First-principles data

Crystal, Symmetry, Case, Functional, Strain energy [meV atom⁻¹], "Average in-plane normal stress (+ tensile, − compressive) [GPa]"
C16H10HgN4S4, C2, -1.6% biaxial strain in the (001) plane, r2SCAN+D3(BJ), 0.514, -0.447